Simulation summary

- tetragonal (P42/nmc) HfO2 with Ba on 6.25% of the cation sites and Nb on 12.5% of the cation sites, stress-free, one quasi-random Hf26Nb4Ba2O64 cell: r²SCAN (remark: not checked against measurements; the tetragonal cell is distorted, and is tetragonal only on average) shortest edge of the pseudocubic cell 5.075 Å, middle edge of the pseudocubic cell 5.189 Å, longest edge of the pseudocubic cell 5.438 Å
- ZrO2 in the tetragonal P42/nmc structure with 1.56% N and 1.56% H on the anion sublattice, stress-free, Zr32O62NH cell: r²SCAN (remark: not checked against measurements) shortest edge of the pseudocubic cell 5.092 Å, middle edge of the pseudocubic cell 5.094 Å, longest edge of the pseudocubic cell 5.223 Å
- Mg,Nb co-doped antipolar orthorhombic Pbca Hf0.5Zr0.5O2 with 6.25% Mg and 12.5% Nb on the cation sites, stress-free, one quasi-random Hf13Zr13Nb4Mg2O64 cell: r²SCAN (remark: not checked against measurements) shortest edge of the pseudocubic cell 4.999 Å, middle edge of the pseudocubic cell 5.061 Å, longest edge of the pseudocubic cell 5.225 Å
- Sc,F-codoped t-Hf0.5Zr0.5O2 (P42/nmc) with 3.12% Sc on the cation sublattice and 1.56% F on the anion sublattice, stress-free, one quasi-random Zr16Hf15ScO63F cell: r²SCAN (remark: not checked against measurements) shortest edge of the pseudocubic cell 5.077 Å, middle edge of the pseudocubic cell 5.077 Å, longest edge of the pseudocubic cell 5.214 Å